First-principles data

Ba2TiSnO6 (space group P4/mmm), -2.4% biaxial strain in the (100) plane by DFT (PBE) (remark: doubtful) -> electron band mass 0.70 m₀
Sc₂BiSbSe₄Te₂, ultrathin sheet, in-plane ε_xx = ε_yy = -1% by r2SCAN meta-GGA -> electron band mass 0.89 m₀
orthorhombic Pb₂ZrTiO₆ (space group Amm2) by PBE+U -> electron band mass 0.33 m₀
monoclinic Sn₂O₃ (space group P2₁/c), in the unit cell of Pb₂O₃ by DFT (PBE) -> electron band mass 1.24 m₀
Sn3SiC4 (space group P-43m), -0.5% biaxial strain in the (001) plane by RPBE -> electron band mass 0.44 m₀
YScTa2O8 (space group P2), -1.6% biaxial strain in the (001) plane by GLLB-SC (remark: doubtful) -> electron band mass 1.85 m₀
tetragonal LaYAl₂O₆ (space group I4̄2m), at 1.5 GPa by DFT (PBEsol) -> electron band mass 0.62 m₀
monoclinic Pb₃HgS₂Se₂ (space group Cm) by DFT-LDA -> electron band mass 0.28 m₀
rhombohedral Sc₂InAl₂N₅ (space group R3̄m) by DFT (PBE) -> electron band mass 0.54 m₀
Cs2CdPbBr6 (space group Fm-3m), -2% biaxial strain in the (001) plane by DFT (PBEsol) -> electron band mass 0.26 m₀
orthorhombic WMo₃S₈ (space group Pmm2), +3% equibiaxial strain in (010), other strain components zero by rSCAN -> electron band mass 0.58 m₀
BeHgS2 (space group R3m) by revPBE+D3(BJ) -> electron band mass 0.15 m₀
monoclinic Mg₅ZnO₆ (space group C2/m), [100] axis strained uniaxially by -3.6% by DFT-LDA -> electron band mass 0.34 m₀
monoclinic HfO2 (space group P21/c), +1.5% biaxial strain in the (001) plane by DFT (PBEsol) -> electron band mass 1.32 m₀
rhombohedral Y₂ScGaN₄ (space group R3m) by DFT (PBEsol) -> electron band mass 0.29 m₀
monoclinic Ge₈SSe₇ (space group Pm), (001)-plane biaxial strain: +3% by LAK -> electron band mass 0.28 m₀
trigonal CdZn₅S₆ (space group P3m1) by DFT (PBEsol) -> electron band mass 0.16 m₀
rhombohedral Al₂O₃ (space group R3m), [0001] axis strained uniaxially by -2.4% by DFT (PBEsol) -> electron band mass 0.37 m₀
orthorhombic CsO₃Cl (space group Pmn2₁), (100)-plane biaxial strain: +4.5% by MS2 -> electron band mass 1.73 m₀
rhombohedral Mg₂Zn₃O₅ (space group R3m) by DFT (PBEsol) -> electron band mass 0.22 m₀
orthorhombic In₂SeS (space group Pmn2₁) by r2SCAN meta-GGA -> electron band mass 0.33 m₀
Sn2S3Se (space group P3m1) by PBE+D3(BJ) -> electron band mass 0.34 m₀
Sn2BiTaO6 (space group R-3) by r2SCAN meta-GGA -> electron band mass 0.98 m₀
PbSnSSe (space group Amm2) by DFT-LDA -> electron band mass 0.21 m₀